Calculated properties

substitutional Al_N in a TiN(111)/o-Hf0.5Zr0.5O2/TiN(111) stack, in the electrode's outer plane at interface 1, at a site bonded to 6 Ti, 6.3×10¹³ per cm²; GGA-PBEsol (remark: one site in one model; the defect moves or rebonds away from this site; includes another atom's leaving its site; includes a wider rearrangement of the stack; not checked against measurements); formation energy at the electrode's Fermi level (against fcc Al and N2 molecules) 5.27 eV
alpha-aluminum(III) oxide, tin-on-aluminum substitution (SnAl), charge +1, no free-carrier scattering, 1e20 defects/cm³, averaged over directions; r2SCAN + T-matrix and Boltzmann transport (remark: this method missed its lab check on dopants that give free carriers; the defect's scattering is probably a little low); phonon heat conductivity at a temperature of 200 K 47.6 W m⁻¹ K⁻¹; phonon heat conductivity at a temperature of 400 K 21.8 W m⁻¹ K⁻¹; phonon heat conductivity at a temperature of 600 K 14.9 W m⁻¹ K⁻¹